DFT-r2SCAN run on o-HfO2 [Pca2_1], magnesium–yttrium complex (Mg_Hf–Y_Hf), lowest formation energy configuration for each q (remark: the pair may not be bound; not checked against measurements) finished: Ω_rel for q = -3 with E_F at the valence-band maximum = 10.7 Å3, relaxation volume for q = -3, E_F at the CBM = 5.4 Å3, rate of change of the formation energy with equibiaxial tensile strain in (001), charge -3, Fermi level at the top of the valence band = -175 meV/%, slope of defect formation energy vs. tensile strain, uniaxial stress along [100], charge -3, Fermi level at the valence band edge = 2 meV/%
r2SCAN+rVV10//rev-vdW-DF2 run on the reaction CH3Cl* → CH3* + Cl* on Al-terminated D023-ZrAl3(110) (remark: not checked against measurements) finished: Δ_rE for separately adsorbed species = -2.15 eV
PBEsol ΔSCF on r2SCAN+rVV10 geometries run on bare Pt(111) surface, Si atom (in Cl3Si; bonded to 3 Cl, and to Pt of the surface) of reacted SiHCl3 (split into Cl3Si (on Pt) and H (on Pt)), surface concentration Γ = 0.94 nm⁻² (remark: not checked against measurements; other products may be lower) finished: ΔBE(Si 2p3/2) vs. Si bonded to H and 3 Cl in SiHCl3(g) (adsorbate-free surface work function added) = -2.19 eV
rev-vdW-DF2 run on reaction Ru(Me-amd)2(CO)2* → Ru(Me-amd)(CO)2* + Me-amd* on Al-terminated RuAl(100) precovered with 1.9 CH3CH(CH2)CH3 per nm², 1.61 nm² cell, Me-amd: N,N'-dimethylacetamidinate (remark: this method missed its lab check on clean surfaces' barriers; the barrier may be far too high, as the path may not begin at the reactant's lowest pose; DFT didn't follow the whole path) finished: activation barrier relative to the adsorbed reactant = 0.90 eV, E_TS relative to the gas-phase reactant = -1.62 eV
HSE06 on r2SCAN geometries run on amorphous indium gallium zinc oxide with an atomic ratio of In:Ga:Zn = 5:1:3, O atom (bonded to 2 In and 2 Zn at 1.98 to 2.35 Å), melt-quench model no. 5, without defects (remark: such values missed their lab check; a learned potential made the glass) finished: oxygen-17 quadrupolar coupling C_Q = 3.09 MHz
DFT-r2SCAN run on BAs (F-43m) with Ge on 1.56% of the B sites (5.7×10²⁰ cm⁻³), periodic array of neutral dopants, at the undoped r2SCAN lattice, no spin-orbit coupling (remark: not checked against measurements) finished: number of conduction-band electrons per donor = 1
LAK on r2SCAN geometries run on In-Ga-O in the amorphous phase (In:Ga at. ratio 1:5), O atom (bonded to 1 In and 2 Ga; 2.18 Å from the defect) at an O vacancy (charge 0; the missing O was bonded to 4 Ga; nearest metals Ga at 1.9 Å, Ga at 1.9 Å, Ga at 2.4 Å, Ga at 2.8 Å and Ga at 3.1 Å) (remark: such values missed their lab check; a learned potential made the glass; includes a lasting rearrangement of the glass; the sign means little, as η is near 1) finished: oxygen-17 quadrupolar coupling C_Q = 3.43 MHz
a collision-limit estimate on ωB97M-V//PBE0-D3(BJ) run on gas-phase reaction ZrCpCl3 → ZrCl3 + Cp (remark: not checked against measurements) finished: log₁₀ of the upper-bound high-pressure-limit rate coefficient in s⁻¹ at 200 °C = -26.0, log₁₀ of the upper-bound high-pressure-limit rate coefficient in s⁻¹ at 300 °C = -18.1, log₁₀ of the upper-bound high-pressure-limit rate coefficient in s⁻¹ at 400 °C = -12.5
rev-vdW-DF2//r2SCAN+rVV10 run on hydroxylated α-Al2O3(1-102) with 4.1 μ1-OH and 4.1 μ-OH per nm², etch step *Al + *OH + HCl(g) + H2O(g) → *Al-Cl + H2O(g) + H2O(g) (HCl turning OH into H2O, with H2O as the proton's relay), cell area 1.22 nm² (remark: not checked against measurements; a better way to the gas may need less; the path is probably at a poor site) finished: energy change on desorption of both gaseous product molecules = 2.04 eV
LC-ωPBE-D3(BJ)/SMD//B3LYP-D4 run on Ge-O bond breaking by OH⁻(aq) in GeO2 modeled as a Ge(OH)3-OGe(OH)3 cluster, no extra explicit H2O, [etchant] = 1 M, associative mechanism (remark: this method missed its lab check; with so few waters the barrier may be far off) finished: Δ‡G at 25 °C (greatest increase from the reactants or any preceding local minimum) = 33.5 kJ/mol, log₁₀(k_TST/s⁻¹) per bond (25 °C, [etchant] = 1 M) = 6.9
PBE0-D3(BJ)/SMD//B3LYP-D4 run on neutral aqueous hydrolysis of Si(OH)3-F at the Si–F bond, 4 additional explicit water molecules, pure water, associative mechanism (remark: this method missed its lab check) finished: G(reactant complex) − G(separated reactants) at 25 °C = 3.8 kJ/mol, ΔG‡(TS1) vs. separated reactants (Si–O formation, 25 °C) = 43.3 kJ/mol, free-energy difference at 25 °C (first intermediate, an adduct, minus separated reactants) = 31.1 kJ/mol, ΔG of the second intermediate vs. separated reactants (adduct, 25 °C) = 43.5 kJ/mol, G_rel of the 3rd TS (Si-F bond-breaking step, T = 25 °C, zero at isolated reactants) = 69.5 kJ/mol, G(product complex) − G(separated reactants) at 25 °C = 22.1 kJ/mol
B3LYP-D4/C-PCM run on Ge(OH)3-OGe(OH)3 (GeO2 cluster model) + H2O at TS1 of aqueous Ge-O bond cleavage, 1 further explicit water, in pure water, associative path; at this point: Ge-O forms finished: Ge–O distance to the leaving group = 1.781 Å, magnitude of the imaginary vibrational frequency = 57 1/cm, internuclear distance of the nascent Ge–O bond = 2.519 Å, forming bond–leaving group bond angle = 77 deg
transition-state theory on HSE06-D3(BJ)//r2SCAN+rVV10 with a ωB97M-V cluster correction run on amorphous Si3N4 surface bearing 4.3 fluorine atoms and 4.3 NH groups per square nanometer, etch step H(g) → H (on the site's neighbour N), with none of the surface's bonds parted (the first reaction of H• near the Si-N back bond (to *NH) of (*N)2(*NH)SiF), near the site: one N that starts bonded to H at 1.01, Si at 1.69 and Si at 1.71 Å, 1.16 nm² cell (remark: r2SCAN+rVV10 missed its lab check on barriers; another bond may react more easily; its edge-sharing tetrahedra may be unusually reactive; one patch of a glass that a learned potential made; one site of one small amorphous model; semilocal DFT tends to lower or remove radicals' barriers; the surface is metastable, as it has a lower form) finished: log₁₀ of the barrier-crossing rate (s⁻¹ per free site) from the gas phase at 25 °C and 1 Torr = -12.6, log₁₀ of the barrier-crossing rate (s⁻¹ per free site) from the gas phase at 250 °C and 1 Torr = -5.1, log₁₀ of the barrier-crossing rate (s⁻¹ per free site) from the gas phase at 600 °C and 1 Torr = -1.2
ωB97X-D3(BJ) run on reactant complex of the gas-phase protolysis WH2Cp2 + CH3CH2OH → WH2(CH3CH2O)Cp + CpH, S = 0 finished: ΔS(298 K, 1 bar) relative to separated reactants = -146.9 J/(mol K), Hirshfeld fragment charge (first reactant) = 0.07 e
HISS run on c-In2O3, manganese atom occupying an indium lattice site, 6-fold O-coordinated In site, mean distance 2.18 Å, total magnetic moment 3 μB for q = +1 and 4 μB for q = 0, metastable configuration for q = 0 (remark: the carrier changes its orbital on the way; from an extrapolated curve; such barriers missed their lab check, and real ones can be far lower) finished: classical barrier to electron trapping by the defect in charge state +1, from configuration-coordinate curves = 0.00 eV
DFT-r2SCAN run on low-density amorphous InGaZnO4 (4.75 g/cm³), Ga atom (bonded to 5 O; 3.08 Å from the defect) at an O vacancy with one H 3.0 Å away (charge -1; as H on metal; the missing O was bonded to 2 In and 1 Zn; the metals nearest to the vacant site are In at 1.4 Å, In at 2.4 Å, Zn at 2.6 Å, Ga at 3.1 Å and In at 3.7 Å) (remark: such values missed their lab check; a learned potential made the glass; metals trap two of the electrons, and in HSE06 such forms are almost never as stable as charge +1) finished: ⁷¹Ga quadrupole coupling constant (C_Q) = -16.8 MHz, η_Q = 0.62